non-crystalline SiO₂, one CO2 molecule, at the bottleneck of one simulation cell, within a ring of 8 Si and 8 O, centered 2.31 Å from the nearest atom of the unperturbed glass, shortest contact C···O 2.62 Å by r2SCAN+rVV10 (remark: not checked against measurements; a learned potential made the glass) -> permeation activation energy EP (maximum along the most favorable pathway through the glass, measured from the free gas) 0.67 eV, diffusion activation energy ED (maximum along the most favourable pathway through the glass, measured from the most stable site) 1.13 eV, ΔE_ZPE for the barrier to permeation 0.05 eV
CH₃N(CH)CH₃/Ru(0001) by RPBE//rev-vdW-DF2 (remark: the same calculation in rev-vdW-DF2 missed its lab check; some starts fell apart, so it may be short-lived) -> formation energy referenced to gas-phase CH₄, NH₃ and H₂ 3.65 eV
clean W(110), MoOCl4 adsorbed on a full inhibitor layer of acetic acid (bound by AcOH → C2H3O2* + ½ H2; 7.4 per nm²), lateral cell area: 1.48 nm² by transition-state theory on rev-vdW-DF2//r2SCAN+rVV10 (remark: not checked against measurements; each molecule is taken to wait as the bound ion; the adsorbed precursor is ionized, so this holds only at about one per cell; with estimated vibrations) -> Arrhenius activation energy Ea,des for desorption of the intact molecule, T = 400 °C 1.72 eV, common logarithm of k_des in s⁻¹ for the molecularly adsorbed species leaving intact at 250 °C 0.0, common logarithm of k_des in s⁻¹ for the molecularly adsorbed species leaving intact at 400 °C 3.7, common logarithm of k_des in s⁻¹ for the molecularly adsorbed species leaving intact at 550 °C 6.0
elementary step CHCHCHCHCHCH* + * → CHCHCHCHCHC* + H* on Co(0001) by rev-vdW-DF2 -> breaking C-H bond distance at the TS 1.68 Å, abs(ν_imag) at the TS, rigid slab 747 cm-1, net Bader charge of the adsorbate at the transition state -1.11 e, ΔZPE‡ (forward) -0.12 eV
one Co atom on a perfect GaS monolayer without a substrate, in the ground-state configuration by r2SCAN+rVV10 -> atom-to-midplane distance of the sheet 0.00 Å, Bader effective charge of Co, positive for electron loss -0.16 e, local magnetic moment on the Co atom from Hirshfeld partitioning 0.94 Bohr magnetons, N↑ − N↓ 1 Bohr magnetons, shortest Co-Ga distance 2.39 Å
dissociative attachment process e + TeOF₃ → F⁻ + TeOF₂ in the gas phase by r2SCAN-D4//ωB97X-D3(BJ) (remark: not checked against measurements) -> Eth (thermochemical, 0 K) -1.21 eV
zinc-blende InAs in F-43m, C on As's site, charge -1, no free-carrier scattering, 1e20 defects/cm³ by PBEsol (partly with r2SCAN force constants) + T-matrix and Boltzmann transport (remark: the same calculation in r2SCAN missed its lab check on dopants that give free carriers; the defect's scattering is probably a little low; the host's gap nearly or wholly closes in this functional) -> κ_lat at room temperature with boundary scattering (L = 20 nm) 2.63 W/m-K, κ_lat at room temperature with boundary scattering (L = 100 nm) 5.26 W/m-K, κ_lat at room temperature with boundary scattering (L = 1000 nm) 10.1 W/m-K
clean Si0.25Ge0.75(001)-2×1, band of the rock of SiH3 bonded to Si (mixed with the motion of the slab's own bonds; 2 modes per cell) at the reacting site after the step SiH4(g) → SiH3* + H* (at the two atoms of one dimer (bare Si and bare Si)), lateral cell size 2.5 nm² by r2SCAN+rVV10 (remark: not checked against measurements; this method's intensities are noisy on Si and Ge, and weak ones by twofold or more; the product may have lower forms) -> IR band intensity per simulation cell (electric field along the surface normal) 0.7 km/mol